First-principles data

1. SrCuAs [I41md]: r2SCAN meta-GGA formation energy -0.90 eV per atom
2. MgHg3S4 [R3m]: GGA-PBEsol volume 24.7 Å³ per atom
3. orthorhombic SrPbHf2O6 [Imm2, orthorhombic]: HSE06+BSE reflectance at 589 nm 17.00 %, refractive index at 589 nm 2.403
4. MgTiRh4Zn2 [P4/mmm], P4/mmm order with 100% unlike pairs: HSE06 hybrid DFT density of states within about 0.4 eV of the Fermi level 0.293 states/eV per atom
5. tetragonal Ag9Li [P4/m, tetragonal]: SevenNet-0 (machine-learned potential) formation energy -0.06 eV per atom
6. GaAl5SbAs5 [Pmm2], +4.5% shear strain between [100] and [010]: PBEsol+D3(BJ) (remark: doubtful) electron effective mass 0.18 electron masses
7. tetragonal Cu5Sn4 [I4/mmm, tetragonal]: PET-MAD-S 1.6 (machine-learned potential) formation energy 0.18 eV per atom
8. trigonal Li3AcAs2 [P-3m1, trigonal]: HSE12 volume 20.3 Å³ per atom
9. orthorhombic Cu2ZrTe3 [Imm2, orthorhombic], 2 GPa: mBEEF theoretical smallest direct gap 0.614 eV
10. cubic Ba2MnMoO6 [Fm-3m, cubic]: MS0 (remark: doubtful) magnetic moment 0.16 μB per atom
11. Ag2SnP2 [P-3m1]: PET-MAD-S 1.6 (machine-learned potential) elastic constant C44 50.16 GPa, Poisson's ratio (Hill average) 0.392
12. cubic Co3Si [Pm-3m, cubic]: r2SCAN meta-GGA volume 10.9 Å³ per atom
13. hexagonal Sr3Pd [P6_322, hexagonal]: HSE06 hybrid DFT theoretical band gap 0.00 eV
14. L10 FeNi [P4/mmm], +2.4% uniaxial strain along [001], other dimensions held: WC magnetic moment 1.59 μB per atom; vs lab value: unstrained Fe0.5Ni0.5 (alloy, Fm-3m): saturation moment per atom = 1.56 μB (single crystal, 300 K, disordered, volume magnetization)
15. orthorhombic Fe2Rh3Pt2Ni [Pmm2, orthorhombic]: MACE-MPA-0 (machine-learned potential) (remark: without LO-TO splitting) highest zone-center phonon 239 cm⁻¹
16. Fe3IrN [Pm-3m]: optB88-vdW magnetic moment 1.46 μB per atom
17. α-NaHg, 3 GPa: GGA-PBEsol density of states within about 0.4 eV of the Fermi level 0.369 states/eV per atom
18. Ba2BiTaO6 [R-3], at 6 GPa: EV93 median energy of the optical transitions 7.106 eV
19. chalcopyrite CuBSe2, (001) biaxial strain, ε∥ = -4.5%, ε⊥ = 0: r2SCAN meta-GGA onset of strong absorption (10 per μm) 2.945 eV, reflectance at 589 nm 29.20 %, refractive index at 589 nm 3.351, extinction coefficient at 589 nm 0.001, refractive index at 193 nm 2.510, extinction coefficient at 193 nm 1.207
20. rhombohedral In2Ga5N7 [R3m, rhombohedral]: GFN1-xTB (tight binding) bulk modulus 92 GPa
21. monoclinic Cu2HgGeSe2Te2 [C2, monoclinic]: MACE-MPA-0 (machine-learned potential) volume 27.0 Å³ per atom
22. monoclinic C5H8NO3PS [P2_1/c, monoclinic]: r2SCAN+D4 theoretical band gap 2.70 eV
23. monoclinic C2H3AuClN [P2_1/m, monoclinic]: HSE06+D3(BJ) (remark: doubtful: it includes the strain energy of another functional's geometry) formation energy -0.06 eV per atom
24. orthorhombic BaSi2, biaxial ε∥ = +2.4%, (100) plane: r2SCAN meta-GGA longest distance from Si to its first shell of neighbours 2.414 Å, strain normal to the (100) plane -1.981 %